Computed values

Task: estimate the r²SCAN result for YMgSn (No. 139).
Answer: volume 25.6 Å³/atom

Task: estimate the SCAN result for Ru₃Nb₄O₁₄ (No. 136).
Answer: volume 11.3 Å³/atom

Q: What does r²SCAN give for IrPtZnAl (No. 216)?
A: The volume is 13.8 Å³/atom.

Task: estimate the r²SCAN result for CsBaHf₆N₉ (No. 149).
Answer: volume 15.2 Å³/atom

Task: estimate the r²SCAN result for Re25Ga4 (I-43m).
Answer: volume 15.0 Å³/atom

Task: estimate the r²SCAN result for Hg6SnAs2S2F6 (P3m1).
Answer: volume 25.3 Å³/atom

Task: estimate the HSE06+D3 result for W₅Mo₄S₃₀ (No. 143).
Answer: volume 21.3 Å³/atom

Task: estimate the r²SCAN result for KLiBaCaH₆ (No. 216).
Answer: volume 15.0 Å³/atom